crystal; symmetry; method; CBM effective mass [m_0]
carbon dioxide; P6222, no. 180; GLLB-SC; 1.41